First-principles data

Formula & System & Functional & Remark & lg(k/s⁻¹) for the reaction starting from the adsorbed state, 250 °C \\
\hline
a-SiO$_{2}$ (4.1 OH/nm²) & reaction [C2H2N3]* + Ru(EtCp)2 → EtCp* + [C2H2N3]Ru(EtCp) (Ru(EtCp)2 = bis(ethylcyclopentadienyl)ruthenium) at a full inhibitor layer of 1,2,4-triazole (bound by triazole + OH* → C2H2N3* + H2O; 3.4 per nm²), less one molecule per cell,, cell footprint 1.45 nm², gas pressure set to 10 Pa & transition-state theory on optB88-vdW//r2SCAN+rVV10 & not checked against measurements; a higher saddle may lie on the way; from a constrained structure, not a true saddle; one patch of a glass that a learned potential made; the slab has a lower form; with estimated vibrations & -23.4 \\